Calculations on TiRuO₄ [Cmmm] with r2SCAN yield a shear modulus of 110 GPa and a Young's modulus of 288 GPa.
With r2SCAN, we obtain for FeC₂ [P6̄m2] a shear modulus of 200 GPa and a Young's modulus of 499 GPa.
With r2SCAN+rVV10, we obtain for NaAgGaAlO₄ [P3m1] a shear modulus of 60 GPa and a Young's modulus of 160 GPa.
Calculations on Li₂ZnSnS₄ [I4̄] with r2SCAN+rVV10 yield a shear modulus of 20 GPa and a Young's modulus of 52 GPa.
Calculations on Mo₃Si₄ [I4/mmm] with PBEsol yield a shear modulus of 172 GPa and a Young's modulus of 412 GPa.
With r2SCAN+U, we obtain for Bi₂CoCrO₆ [R3] a shear modulus of 78 GPa and a Young's modulus of 198 GPa.
Calculations on BeV₄Se₇S [R3m] with r2SCAN yield a shear modulus of 45 GPa and a Young's modulus of 111 GPa.
With r2SCAN, we obtain for YAsO₃ [P2₁/c] a shear modulus of 54 GPa and a Young's modulus of 136 GPa.
Calculations on TlMg₂SbO₆ [R3] with r2SCAN+rVV10 yield a shear modulus of 78 GPa and a Young's modulus of 200 GPa.
With r2SCAN, we obtain for V₃Cr₃C [Fd3̄m] a shear modulus of 137 GPa and a Young's modulus of 350 GPa.
With r2SCAN+rVV10, we obtain for Rb₁₂Th₆Se₁₉ [P1̄] a shear modulus of 16 GPa and a Young's modulus of 41 GPa.
With r2SCAN+rVV10, we obtain for ScInTe₃ [Cmc2₁] a shear modulus of 14 GPa and a Young's modulus of 36 GPa.
With r2SCAN+rVV10, we obtain for WB2S4 [P3m1] a shear modulus of 44 GPa and a Young's modulus of 107 GPa.
With r2SCAN+rVV10, we obtain for Rb2HTeI [R3m] a shear modulus of 5 GPa and a Young's modulus of 13 GPa.
Calculations on Sr2AgCu2V3O12 [I41/a] with r2SCAN yield a shear modulus of 35 GPa and a Young's modulus of 93 GPa.
Calculations on Pt₂TiO₆ [P321] with r2SCAN+U yield a shear modulus of 101 GPa and a Young's modulus of 266 GPa.
With r2SCAN+U, we obtain for Mo2P2O11 [Cm] a shear modulus of 35 GPa and a Young's modulus of 91 GPa.
Calculations on LiSc₃Se₄ [R3̄m] with r2SCAN yield a shear modulus of 36 GPa and a Young's modulus of 90 GPa.
Calculations on YCu₃Sc₂S₆ [R3] with r2SCAN yield a shear modulus of 40 GPa and a Young's modulus of 103 GPa.
With r2SCAN, we obtain for NaFe₄P₁₂ [Im3̄] a shear modulus of 110 GPa and a Young's modulus of 263 GPa.
Calculations on chalcopyrite MgSnAs₂ with r2SCAN+rVV10 yield a shear modulus of 25 GPa and a Young's modulus of 64 GPa.
With r2SCAN, we obtain for TiB₄ [Immm] a shear modulus of 197 GPa and a Young's modulus of 459 GPa.
Calculations on RhIr₃Sb₄Se₄ [R3] with r2SCAN yield a shear modulus of 86 GPa and a Young's modulus of 214 GPa.
Calculations on cubic RuTe₂ with r2SCAN yield a shear modulus of 85 GPa and a Young's modulus of 207 GPa.
Calculations on MnCoNiSi [F4̄3m] with r2SCAN yield a shear modulus of 97 GPa and a Young's modulus of 249 GPa.
Calculations on Cu₃TiO₄ [P2/m] with r2SCAN+U yield a shear modulus of 41 GPa and a Young's modulus of 113 GPa.
With r2SCAN+rVV10, we obtain for Li₂Ca₃Ge₂Te₄Se₂ [R3̄m] a shear modulus of 30 GPa and a Young's modulus of 74 GPa.
With r2SCAN, we obtain for Sc₆HfZr₆TaN₁₆ [R3̄m] a shear modulus of 157 GPa and a Young's modulus of 379 GPa.
With r2SCAN, we obtain for PbSi [F4̄3m] a shear modulus of 29 GPa and a Young's modulus of 73 GPa.
With r2SCAN+rVV10, we obtain for LiAg3Si2O6 [Pc] a shear modulus of 23 GPa and a Young's modulus of 62 GPa.
Calculations on InAl2Sb3 [Cmc21] with r2SCAN+rVV10 yield a shear modulus of 28 GPa and a Young's modulus of 72 GPa.
With r2SCAN+rVV10, we obtain for Cu₂Be₃Te₄ [Pm] a shear modulus of 35.7 GPa and a Young's modulus of 89.8 GPa.